First-principles data

C7H5Cl2NO in Cc by r2SCAN+rVV10 shifted to the HSE06 gap -> photon energy hν at the 1 per micron onset of direct absorption 4.79 eV, theoretical absorption edge offset above Eg 0.16 eV, photon energy hν at the 10 per micron onset of direct absorption 4.79 eV, direct optical absorption coefficient α at λ = 589 nm 0.00 per μm, photovoltaic efficiency limit of a 0.5 μm film from direct optical transitions 0.0 %
B3NbZr in Cmcm by r²SCAN -> L* value 77, CIE 1976 a* coordinate 0.00, color parameter b* 2, CIELAB chroma C* 2
Br9Cr2Cs3K in P-3m1 by HSE06 -> theoretical band-gap energy 0.5 eV
Li2N2Ti in P-3m1 by r²SCAN -> formation energy relative to the convex hull 22 meV/atom, atomisation energy per atom 4.71 eV/atom, D_calc 3.41 g/cm^3